{"compound": "LiMgAs", "space_group": "F-43m", "method": "PET-OMat-S (machine-learned potential)", "average lattice thermal conductivity at room temperature [W m-1 K-1]": 8.685, "average lattice thermal conductivity of the isotopically pure crystal at room temperature [W m-1 K-1]": 8.848}